[r2SCAN] AlLa5Mg4 in R-3m: formation energy = -0.2 eV per atom
[r2SCAN] CoMnRhS4 in Imma: calculated least direct gap = 0.87 eV
[r2SCAN+U] CrCs2F6V in I4/mmm: density = 4.92 g/cm³, energy above competing phases = 35 meV/atom
[r2SCAN] CrCs2F6K in Fm-3m: magnetisation μ0M in r2SCAN = 0.19 T
[derived from G0W0 with the Bethe-Salpeter equation (from r2SCAN)] La2LiO6Ta in R-3: calculated mismatch between the optical gap and 5.2 eV = 0.91 eV
[r2SCAN] Lu3Tl5 in Cmcm: formation energy = -0.2 eV per atom
[r2SCAN+U] NiCr2O4 in Imma: density = 5.22 g/cm³, energy above competing phases = 22 meV/atom; vs experiment: NiCr2O4 (spinel, Fd-3m): density 5.27 g/cm³
[r2SCAN] Mo3Na2O9 in P4/mmm: volume = 12 Å³ per atom
[r2SCAN] rubidium indium molybdate in P-3: density = 3.87 g/cm³, energy above competing phases = 7 meV/atom, cohesive energy = 5.23 eV/atom
[r2SCAN+U] FeMoO4 in P2/c: volume = 11 Å³ per atom
[HSE06] rutile PdF2 in P42/mnm: calculated least direct gap = 3.20 eV, density = 5.62 g/cm³; vs experiment: density 5.8 g/cm³ (tetragonal)
[HSE06] Cl4Cu3Li in C2: calculated least direct gap = 3.42 eV
[r2SCAN+D4] aluminium arsenite in Pnma: volume = 10 Å³ per atom
[PBEsol] B3Cs2F11 in C2: formation energy = -3.0 eV per atom
[r2SCAN] Br2ClV in Fddd: largest atomic moment = 1.79 μB, magnetisation = 0.00 T, lead of parallel spins over the best other order = -127 meV per magnetic atom
[PBEsol+DMFT at 600 K, paramagnetic] lithium manganese dioxide in Pmmn, double counting: following, kelvin: 600: gap of the paramagnet by DMFT = 1.8 eV, paramagnet's largest lasting local moment along one axis by DMFT = 3.9 μB, largest instantaneous local moment along one axis by DMFT = 3.96 μB
[r2SCAN] TlSrBr3 in Pnma: density = 5.16 g/cm³, energy above competing phases = 3 meV/atom, cohesive energy = 3.43 eV/atom
[r2SCAN+rVV10] H6LaTh2 in I4/mmm: magnetic moment = 0.0 μB per atom
[r2SCAN] BiCaF7 in P21212: energy to give off F2 = 1.68 eV per molecule, mass that the first step gives off as F2 = 9.9 %
[r2SCAN] CdMnS2 in Pna21: largest atomic moment = 4.15 μB, magnetisation = 0.00 T, lead of parallel spins over the best other order = -97 meV per magnetic atom
[r2SCAN+U+rVV10] MnTi2Cl6 in P-31m: formation energy = -1.8 eV per atom
[r2SCAN] Al4Co2WZn in I4/mmm: shear modulus = 118.9 GPa, Young's modulus = 291 GPa
[vdW-DF-cx] LiPb2NbO5 in P4mm: density = 7.38 g/cm³, energy above competing phases = 62 meV/atom
[r2SCAN] LiLuS2 in C2: volume = 19 Å³ per atom
[PBE] MgMnO3 in R-3: density = 4.27 g/cm³, energy above competing phases = -2 meV/atom, cohesive energy = 5.09 eV/atom
[rev-vdW-DF2] CLu2Se in R-3m: volume = 18 Å³ per atom
[r2SCAN] HgLiO4Re in F-43m: volume = 22 Å³ per atom
[r2SCAN] CaGeSr in Pnma: density = 3.63 g/cm³, energy above competing phases = -32 meV/atom, cohesive energy = 3.31 eV/atom
[r2SCAN+U] BCrO7V in P1: calculated band gap = 2.6 eV
[PBE] Cr2Te6W in P21/m: formation energy = -0.2 eV per atom
[r2SCAN] M-neodymium orthotantalate: density = 8.11 g/cm³, energy above competing phases = -61 meV/atom
[HSE06] sodium orthophosphate in P-43n: calculated least direct gap = 5.68 eV